First-principles data

H-covered Si(111), reaction BH3(g) + H* → BH2* + H2(g) (exchange with a surface group; the two bonds swap partners) at a surface Si atom, 1.15 nm² cell | ωB97M-V//r2SCAN+rVV10 with a CCSD(T) cluster correction (remark: not checked against measurements) | precursor-state adsorption energy before reaction (negative = bound): -0.56 eV | energy change on going from the separated reactants to the separated products: 0.10 eV